Computed values

According to ωB97M-V//ωB97X-D3(BJ), the gas-phase reaction Rh(hfac)(CO) + CH3OH → RhH(CH3O)(hfac)(CO) (hfac: hexafluoroacetylacetonate) (remark: this method missed its lab check on activation energies) has a Δ‡H at 298 K (singlet PES, referenced to separated reactants) of 14.5 kJ/mol. According to r2SCAN, the Hf(In)–V(O) complex in bixbyite In2O3 (at the In site with 6 O neighbors (average distance 2.19 Å), spin moment 1 μB in the +2 charge state and 0 μB in the +1 charge state) (remark: the pair isn't bound at some charges; the host also self-traps holes; such barriers missed their lab check, and real ones can be far lower) has a classical barrier for hole capture at charge state +1 (configuration-coordinate diagram) of 0.26 eV. According to ωB97M-V/SMD//B3LYP-D4, the aqueous Si-N bond-breaking etch reaction between two HF molecules and the Si(NHSiH3)F2-NHSiH3 cluster model of SiN_x (3 additional explicit water molecules, 1 M preassociated etchant, associative pathway) (remark: this method missed its lab check; ωB97M-V's Si-N barriers are far below those from measured etch rates) has a ΔG‡(25 °C, largest rise from reactants or any earlier minimum) of 43.0 kJ/mol and a base-10 logarithm of the per-bond Eyring rate in s⁻¹ at 25 °C and a pre-associated etchant concentration of 1 mol L⁻¹ of 5.3. At the r²SCAN+rVV10 level, the removal of one surface atom as H2O(g) on initially clean α-MoO3(010) surface after adsorption of 5.4 HBr molecules per nm² (simulation cell with a 1.29 nm² cross-section parallel to the surface) (remark: not checked against measurements; a rebuilt layer, which a real surface needn't reach; an upper bound; the slab may be too thin) shows a ΔE_rem (minimum over sites found, any ligands supplied by the surface) of 1.53 eV. According to r²SCAN on r²SCAN+rVV10 geometries, a Ta atom (in C10H31N5Ta, which has no bond to the surface; bonded to 5 N) of reacted Ta(NMe2)5 (turned into C10H31N5Ta (with H from the slab, with no bond to the surface)) on (0001) surface of β-Si3N4 with OH and NH coverages of 6.0 and 6.0 nm⁻² (surface concentration Γ = 0.67 nm⁻²) (remark: the surface is metastable, as it has a lower form; other products may be lower) has a Bader charge on Ta in the ground state of 2.51 e, a Q_Bader of Ta (final state, incl. core-hole charge) of 2.23 e and a Bader electron gain ΔN of the adsorbate in response to core ionization (overestimates the transferred charge) of 0.06. At the PBE0-D3(BJ)/SMD//B3LYP-D4 level, aqueous-phase B–N bond cleavage of B(NH2)2–NHB(NH2)2 by the F⁻ anion (cluster model of boron nitride) (1 M etchant, 3 more waters treated explicitly, associative channel) (remark: this method missed its lab check; the change with temperature is unreliable) shows a log10 of the pseudo-first-order Eyring rate constant per bond in s⁻¹ at 80 °C and 1 mol/L etchant of -6.4. According to PBEsol on rescaled r²SCAN geometries, B trapped at a vacancy of Mo in Mo3Al in Pm-3n (remark: not checked against measurements) has a base-10 logarithm of the number of vacancies per host atom needed to bind half of the boron atoms at 100 °C of -46.7, a base-10 logarithm of the number of vacancies per host atom needed to bind half of the boron atoms at 400 °C of -26.4 and a base-10 logarithm of the number of vacancies per host atom needed to bind half of the boron atoms at 800 °C of -17.0. At the PBEsol level, the band of the antisymmetric Hf-O stretch of O bonded to two Hf (one mode per cell) at the reacting site after the step HfCl3* → HfCl2* + Cl* (earlier: HfCl4 dissociates at its bond to Cl) on bare monoclinic HfO2(-111) (1.3 nm² cell) (remark: not checked against measurements; the product may have lower forms) shows an I_IR per cell (E ⊥ surface) of 120 km/mol. At the r2SCAN level, indium interstitial in amorphous LaAlO3 (total cell charge +1, mean over cells of the lowest-energy site) (remark: a learned potential made the glass) shows a QTAIM charge of In of 0.77 e and a M_tot of 0.0 μB. At the r²SCAN+rVV10 level, polar orthorhombic (Pca21) HfO2 with Sc on 6.25% of the cation sites and compensating vacancies on 1.56% of the O sites (biaxially strained (-3%) (111) film, single Hf30Sc2O63 SQS, coherent polarization reversal, O-crossing path through Pbcm (cation planes traversed)) (remark: this method missed its lab check; real films switch at far lower fields) shows an intrinsic coercive field from the maximum slope of the switching path, forward of 18.7 MV/cm and a backward intrinsic coercive field (maximum-slope estimate from the switching path) of 18.7 MV/cm. At the HSE06 level, a Si vacancy near the SiO2/Si(001) interface (model 3) (0.5 Å on the Si side of interface 1, site bonded to 4 Si atoms) (remark: one site in one model; its rebonding leaves an atom further out short of a bond) shows a total spin magnetic moment (q = -2) of 0.00 μB and a smallest Si-Si interatomic distance across the vacant site (charge state -2) of 2.29 angstrom. According to HSE06-D3(BJ)//r²SCAN+rVV10, the etch step (*Ge)(*Si)(*SiH)GeH + H2O(g) → (*Si)(*SiH)GeH(OH) + *GeH (H2O breaking the Ge-Ge back bond) on H-terminated Si0.5Ge0.5(100)-(2×1) with one H per dimer atom (initial d(Ge–H) = 1.54 Å, d(Ge–Si) = 2.40 and 2.46 Å, d(Ge–Ge) = 2.44 Å at the reacting Ge, cleaved bond 2.44 Å, cell area 1.22 nm²) (remark: r2SCAN+rVV10 missed its lab check on barriers; one random arrangement of the alloy) has an energy barrier from the adsorbed reactants to the transition state of 1.90 eV, a ΔE_TS vs. isolated reactants of 1.67 eV, a back-reaction barrier of 0.71 eV and an overall activation barrier ΔE‡ (largest uphill difference between any state and a subsequent one) of 1.90 eV. According to rev-vdW-DF2, the reaction HCOOH* → HCO* + OH* on Mo(110) precovered with 1.7 C6H6 per nm² (1.75 nm² cell) has a d(C–O) at the transition state for the bond being cleaved of 1.84 angstrom, a ν_imag of the transition state (magnitude, slab frozen) of 344 cm^-1, a Q_ads^TS (Bader, net) of -1.18 e and a ΔZPE‡ (forward) of -0.06 eV. At the r²SCAN+rVV10//rev-vdW-DF2 level, the reaction Ni(tmeda)Cl2* → NiCl2* + tmeda* on Ni/Si-terminated NiSi(111) precovered with 2.6 Si per nm² (1.54 nm² cell, tmeda: tetramethylethylenediamine) (remark: the same calculation in rev-vdW-DF2 missed its lab check on clean surfaces' barriers; the saddle has no imaginary mode on a rigid slab; the surface itself rearranges; the clean surface's value is doubtful; DFT didn't follow the whole path; may be bound too weakly, as this method favours another spin; further bonds break past the saddle; it binds differently on the clean surface) shows a change in apparent activation energy relative to the clean surface, both measured from the gas phase of 1.27 eV. At the BEEF-vdW on rev-vdW-DF2 geometries level, an ordered monolayer of the phosphonic acid C11H25O3P (R-PO(OH)2 → RPO3H* + ½ H2, R = undecyl) on bare Ag(111) surface (remark: this kind of calculation missed its lab check) shows a grafting density σ with minimum energy per molecule (σ = 3.47, 3.97 or 4.63) of 3.97 molecules/nm². According to HSE06 on r²SCAN+rVV10 geometries, scandium- and hydrogen-doped tetragonal ZrO2 (space group P42/nmc) with Sc on 3.12% of the cation sites and H on 1.56% of the anion sites (0 GPa, Zr31ScO63H quasirandom supercell, single configuration) (remark: the same calculation in r2SCAN+rVV10 missed its lab check) has a relative energy with respect to the ferroelectric Pca2_1 phase of 32.1 meV per formula unit. According to DD-PBE0 on HSE06 geometries, the Cd(Ga)–Mn(Ga) complex in hexagonal GaN (charge +1, spin 1, about Cs symmetry, nucleus: Ga with 4 N at 1.92 to 2.02 Å, 3.19 Å from the atom with the most spin, mean of 2 alike) (remark: the isotropic part lacks core polarization) has an isotropic hf interaction constant a of ⁶⁹Ga of 26.1 MHz and a ⁶⁹Ga anisotropic hyperfine parameter b (A∥ = a + 2b) of 2.06 MHz. At the r²SCAN with half a core hole level, an O atom (neighbours Ga at 1.86 Å (which has 4 O), Ga at 1.88 Å (4 O), In at 2.10 Å (6 O); 2.23 Å from the defect) at an O vacancy (charge 0; the missing O was bonded to 3 In and 1 Ga; nearest metals In at 1.7 Å, Ga at 2.1 Å, In at 2.3 Å, In at 2.4 Å and Ga at 3.0 Å) in a-In-Ga-O (cation ratio In:Ga = 1:2) (remark: such values missed their lab check; a learned potential made the glass) shows an O K-edge XANES onset shift (same atom, with defect minus without) of -0.54 eV and a change in oxygen K-edge X-ray absorption centroid energy from that of the same atom without the defect of -0.12 eV. At the r²SCAN molecular dynamics level, one impact of a neutral 25 eV Ar atom on bare α-Al2O3 (0001) slab (incident along the normal, aimed at a point 0.1 Å from the highest Al atom, on a line that passes 0.10 Å from Al at the top and 1.61 Å from O 0.1 Å below the top, slab at 0 K, depths below the host's highest atom, negative above it) (remark: one trajectory, not a mean) shows a distance of the incident particle from the nearest target atom 87.6 fs into the simulation of 3.07 angstrom, a distance of the incident particle from the nearest target atom 108.6 fs into the simulation of 3.34 angstrom, a distance of the incident particle from the nearest target atom 129.6 fs into the simulation of 3.68 angstrom, a distance of the incident particle from the nearest target atom 150.6 fs into the simulation of 3.93 angstrom and a distance of the incident particle from the nearest target atom 171.6 fs into the simulation of 4.35 angstrom. At the PBEsol level, the band of the Si-O stretch of OH bonded to Si (mixed with the bend of OH bonded to Si; the lower in wavenumber of 2 such; one mode per cell) at the reacting site after the step O-H* + MoCl5 → O-MoCl4* + HCl on α-cristobalite SiO2(101) with a single-silanol density of 4.9 nm⁻² (cell covering 1.6 square nanometres) (remark: such values missed their lab check in r2SCAN+rVV10; the product may have lower forms) shows a wave number (harmonic) of 908 cm^-1. At the PBE0-D3(BJ)//ωB97X-D3(BJ) level, gas-phase ligand exchange between MoF6 and In(CH3)3 to form Mo(CH3)F5 and In(CH3)2F (remark: not checked against measurements) shows a heat of reaction ΔH at 298 K of 5.8 kJ/mol. At the r2SCAN level, an O atom (of a hydroxyl; neighbours Ga at 2.04 Å (which has 5 O), Zn at 2.17 Å (6 O), In at 2.36 Å (5 O); H at 0.972 Å; 0.97 Å from the defect) at interstitial H (charge +1; as a hydroxyl; nearest metals Ga at 2.5 Å, In at 2.5 Å, Ga at 2.8 Å, Zn at 2.9 Å and In at 2.9 Å) in amorphous In-Ga-Zn oxide (In:Ga:Zn = 2:1:3) (remark: such values missed their lab check; a learned potential made the glass) shows a ¹⁷O quadrupole coupling constant (C_Q) of -6.57 MHz and a quadrupole asymmetry parameter η of 0.57. According to optB88-vdW on rev-vdW-DF2 geometries, an ordered monolayer of the thiol C11H25NS (R-SH → RS* + ½ H2, R = 11-aminoundecyl) on bare Rh(111) (remark: not checked against measurements; a small difference, which magnifies errors) has a reaction energy per additional molecule as coverage goes from 4.02 to 4.60 nm⁻² (negative if favourable) of -2.2 eV and a reaction energy per additional molecule as coverage goes from 4.60 to 5.36 nm⁻² (negative if favourable) of -2.7 eV. According to harmonic transition-state theory on r²SCAN+rVV10//rev-vdW-DF2, the reaction SiH3CH3* → SiH2CH3* + H* on Si-terminated Mo3Si(110) precovered with 5.9 I per nm² (1.35 nm² cell) (remark: the same calculation in rev-vdW-DF2 missed its lab check on clean surfaces' barriers; the layer rearranges into a higher form than its reference, and a lower one may exist; getting through the layer probably has a higher barrier) has a log10 of the forward rate constant in s⁻¹ at 200 °C of 7.3, a log10 of the forward rate constant in s⁻¹ at 300 °C of 7.8, a log10 of the forward rate constant in s⁻¹ at 400 °C of 8.2, a log10 k_b (s⁻¹ per site, unit coverages) at 300 °C of 11.3 and a log10 of the probability of reaction per impinging gas molecule at 300 °C, provided the layer does not block it of -5.1.